DFT results

crystal	symmetry	theory	Debye temperature from elastic constants [K]	observed
Ba₂PbTi₃O₉	P3̄m1	DFT (PBEsol)	569.5	-
wurtzite aluminium arsenide	-	WC	374.4	AlAs (sphalerite, F-43m): Debye temperature = 417 K